formula  case  theory  result
Al(OH)F(H2O)-NHAl(OH)2(H2O) (solvent: water)  reactant state, dash marks the bond to be attacked  ωB97M-V/SMD//B3LYP-D4  WBI of the Al–N bond to the leaving group 0.45; central Al atomic charge (IAO) 1.60 e; IAO atomic charge on the departing N atom -1.07 e; HOMO energy -10.970 eV; orbital energy of the possibly diffuse LUMO 0.445 eV
TS1 structure for attack of HCl on AlCl2(H2O)-NH2 (a molecular model of AlN) leading to Al–N cleavage in water  3 further explicit waters, etchant at 1 mol/L, its parts already together, a path on which the metal first binds the new group; at this point: Al-Cl forms  ωB97M-V/SMD//B3LYP-D4  WBI of the Al–N bond to the leaving group 0.39; central Al atomic charge (IAO) 1.16 e; IAO atomic charge on the departing N atom -0.81 e; forming-bond Al–Cl Wiberg index 0.22
TS2 (Al(OH)F(H2O)-NHAl(OH)2(H2O) + HCl, Al–N cleavage, AlN cluster model, aq.)  3 further explicit waters, etchant at 1 mol/L, its parts already together, a path on which the metal first binds the new group; at this point: Al-N breaks and H transfer  ωB97M-V/SMD//B3LYP-D4  WBI of the Al–N bond to the leaving group 0.06; central Al atomic charge (IAO) 1.42 e; IAO atomic charge on the departing N atom -1.10 e
first transition state in the aqueous cleavage of the Al-N bond of Al(OH)2(H2O)-NHAl(OH)2(H2O) (a cluster model of AlN) by NH2OH (by its O)  3 further explicit waters, etchant at 1 mol/L, a path on which the metal first binds the new group; at this point: Al-O forms  ωB97M-V/SMD//B3LYP-D4  WBI of the Al–N bond to the leaving group 0.44; central Al atomic charge (IAO) 1.48 e; IAO atomic charge on the departing N atom -1.05 e; forming-bond Al–O Wiberg index 0.15
the second intermediate in the aqueous cleavage of the Al-N bond of Al(OH)F(H2O)-NHAl(OH)2(H2O) (a cluster model of AlN) by HF2⁻  3 further explicit waters, etchant at 1 mol/L, a path on which the metal first binds the new group; at this point: with the bond whole and a new group other than water on the metal  ωB97M-V/SMD//B3LYP-D4  WBI of the Al–N bond to the leaving group 0.38; central Al atomic charge (IAO) 1.49 e; IAO atomic charge on the departing N atom -1.05 e